Simulation summary

When Na₂CuAlP₂ in Ibam is calculated with DD-RSH-CAM with spin-orbit coupling, the calculated smallest vertical gap relative to the band gap Eg, both from DD-RSH-CAM is 0.23 eV.

When CsLiWO₄ in I-4 is calculated with DFT (PBE), the formation enthalpy is -2.29 eV per atom.

When NaTiO(PO4) in Cc is calculated with hybrid DFT (HSE06), the calculated Eg^dir is 4.91 eV.

We ran r2SCAN+rVV10 on LiZr3S6 in R-3 and found that its total magnetic moment per atom is 0.00 μB/atom.

When AgAuF4 in I4/mcm is calculated with vdW-DF3-opt2, the total magnetic moment per atom is 0.00 μB/atom.

When CsSbF₆ in R-3 is calculated with DFT (r2SCAN), the D_calc is 4.23 g/cc, the signed distance to the hull of all other phases (positive above) is -99 meV per atom and the cohesive energy is 3.86 eV per atom.

When NaCuV₂O₆ in I222 is calculated with DFT (PBEsol), the D_calc is 4.81 g/cc and the electronic density of states at the Fermi level N(EF) is 0.17 per eV per atom.

When Ca₅Pb₃ in P6₃/mcm is calculated with DFT (r2SCAN), the V/N is 33.2 Å^3/atom.

When LiSrP in P63/mmc is calculated with DFT (PBE), the V/N is 22.3 Å^3/atom.

When AgBa₂WO₆ in C2/m is calculated with DFT (r2SCAN), the formation enthalpy is -2.36 eV per atom.

We ran optB86b-vdW on Si₄HBr in P2/m and found that its formation enthalpy is -0.13 eV per atom.

We ran r2SCAN+U+rVV10 on Mn(HCO₂)₂ in P2₁/c and found that its V/N is 10.2 Å^3/atom.